{"compound": "Al4Nb2Gd", "space_group": "I4/mmm", "method": "DFT (r2SCAN)", "E_form [eV per atom]": -0.45}
{"compound": "ordered K0.25Li0.75TaO3", "space_group": "Im-3", "method": "vdW-DF-cx", "E_form [eV per atom]": -2.97}
{"compound": "ordered Cd0.5Hg0.5S0.5Se0.5", "space_group": "P3m1", "method": "MS-B86bl", "E_form [eV per atom]": -0.32}
{"compound": "Co6RhAg3", "space_group": "P3m1", "method": "DFT (PBEsol)", "E_form [eV per atom]": 0.29}
{"compound": "AuNi3N", "space_group": "Pm-3m", "method": "DFT (r2SCAN)", "remark": "doubtful: it includes the strain energy of another functional's geometry", "E_form [eV per atom]": -0.01}
{"compound": "ordered Hf0.5Ti0.5Te2", "space_group": "P-1", "method": "r²SCAN+D3(BJ)", "E_form [eV per atom]": -0.90}
{"compound": "Mn2SSe", "space_group": "I41/amd", "method": "DFT (PBEsol)", "remark": "not the ground state", "E_form [eV per atom]": -0.35}
{"compound": "Pb4ZnSe5", "space_group": "R-3m", "method": "MACE-MPA-0 (machine-learned potential)", "E_form [eV per atom]": -0.51}
{"compound": "ordered GeCdS1.5Te0.5", "space_group": "Cm", "method": "GAM", "remark": "doubtful: it includes the strain energy of another functional's geometry", "E_form [eV per atom]": -0.10}
{"compound": "AgCa2SbS4", "space_group": "Imma", "system": "ordered Imma structure with 46% unlike-atom pairs", "method": "WC", "remark": "doubtful: it includes the strain energy of another functional's geometry", "E_form [eV per atom]": -1.25}
{"compound": "rhombohedral trinickel carbide", "method": "DFT (PBEsol)", "E_form [eV per atom]": 0.02, "experimental value": "Ni3C (hexagonal, R-3c): formation enthalpy 36 kJ/mol (298 K)"}
{"compound": "L12-ordered Ni3Co", "method": "RPA@PBEsol", "remark": "doubtful: it includes the strain energy of another functional's geometry", "E_form [eV per atom]": 0.01}
{"compound": "La2NaSe3", "space_group": "P-3m1", "method": "DFT (PBEsol)", "E_form [eV per atom]": -1.81}
{"compound": "PbSrSSe", "space_group": "R3m", "method": "DFT (r2SCAN)", "E_form [eV per atom]": -1.53}
{"compound": "Ni3B", "space_group": "I-42m", "method": "DFT (PBEsol)", "E_form [eV per atom]": -0.26, "experimental value": "Ni3B (orthorhombic, Pnma): formation enthalpy -88.9 kJ/mol (298 K)"}
{"compound": "CCl3F3Ge", "space_group": "C2/m", "method": "DFT (LDA)", "remark": "doubtful: it includes the strain energy of another functional's geometry", "E_form [eV per atom]": -1.37}
{"compound": "HfAg2SeO6", "space_group": "R3", "method": "hybrid DFT (HSE06)", "E_form [eV per atom]": -1.30}
{"compound": "GaZr4SiC2", "space_group": "P-6m2", "method": "DFT (r2SCAN)", "E_form [eV per atom]": -0.87}
{"compound": "Hg3HfSe2Br6", "space_group": "P21/c", "method": "TPSS", "remark": "doubtful: it includes the strain energy of another functional's geometry", "E_form [eV per atom]": -0.85}
{"compound": "ordered In0.6Ga0.4Sb", "space_group": "I-4m2", "method": "SevenNet-l3i5 (machine-learned potential)", "E_form [eV per atom]": -0.12}
{"compound": "Au6CeSi2", "space_group": "P4/mmm", "method": "hybrid DFT (HSE06)", "remark": "doubtful: the run may have ended in a false, metastable or unconverged electronic or spin state", "E_form [eV per atom]": -0.37}
{"compound": "TaTiV2Pd12", "space_group": "I4/mmm", "method": "DFT (PBEsol)", "E_form [eV per atom]": -0.41}
{"compound": "Sn3TeSe5", "space_group": "R3", "method": "r²SCAN-L", "remark": "doubtful: it includes the strain energy of another functional's geometry", "E_form [eV per atom]": -0.35}
{"compound": "Sc4Ta3NbO16", "space_group": "C2", "method": "DFT (LDA)", "remark": "doubtful: it includes the strain energy of another functional's geometry", "E_form [eV per atom]": -3.60}
{"compound": "SrTiP2O8", "space_group": "P-3m1", "method": "LAK", "E_form [eV per atom]": -3.00}
{"compound": "GaBAl3O8", "space_group": "Cm", "method": "DFT (r2SCAN)", "E_form [eV per atom]": -2.67}
{"compound": "GaLi7", "space_group": "P-1", "method": "hybrid DFT (HSE06)", "E_form [eV per atom]": -0.11}
{"compound": "GeBi2Se4", "space_group": "R-3m", "method": "OFR2", "remark": "doubtful: it includes the strain energy of another functional's geometry", "E_form [eV per atom]": -0.07}
{"compound": "FeHfSi", "space_group": "P4/nmm", "method": "GAM", "remark": "doubtful: it relaxed to a cell whose proportions differ from the given one's by over 8%", "E_form [eV per atom]": -0.73}
{"compound": "In2Al4As3Bi3", "space_group": "P3m1", "method": "DFT (r2SCAN)", "E_form [eV per atom]": -0.19}
{"compound": "Al2OsB2", "space_group": "P4/mbm", "method": "SevenNet-0 (machine-learned potential)", "E_form [eV per atom]": -0.27}
{"compound": "NiRh2Ti3", "space_group": "P-3m1", "method": "DFT (r2SCAN)", "E_form [eV per atom]": -0.64}